Simulation summary

Q: What does a learned potential, on slabs that it relaxed and DFT didn't give for ScHf3N (Pmn21)?
A: The area-weighted surface energy of the Wulff shape (MLIP-relaxed slabs, no DFT relaxation) is 2.08 J m⁻², the fractional contribution of the dominant facet family to the Wulff surface area, using MLFF-relaxed rather than DFT-relaxed slabs is 38 %, the equilibrium morphology flatness from MLFF-optimised slabs without DFT re-optimisation is 1.095, the elongation of the Wulff polyhedron based on surface slabs relaxed by a machine-learned force field instead of DFT is 1.05 and the sphericity of the equilibrium crystal shape from slabs relaxed with a machine-learning potential rather than DFT is 0.96.

Task: estimate the DFT-r2SCAN result for monoclinic B₄Mn₃W (Pm, #6).
Answer: theoretical E_gap 0.00 eV

Task: estimate the r2SCANh result for monoclinic BiO₉Ta₃ (P2₁/m, #11).
Answer: theoretical E_gap 4.16 eV

Task: estimate the the study of doping limits (r2SCAN+rVV10, against HSE06's band edges) result for monoclinic AsInTe₃ (P2₁/m, #11).
Answer: n-type Fermi-level pinning position below the conduction band edge -0.57 eV and p-type doping limit above the VBM 0.21 eV